Formula & System & Method & Remark & Segregation energy from a substitutional site in bulk Cu (negative if bound) (most stable site) [eV] \\
\hline
Pd at the Σ13 (320)[001] symmetric tilt grain boundary in fcc Cu & one solute atom per 0.69 nm² & RPBE & the same calculation in r2SCAN missed its lab check & -0.28 \\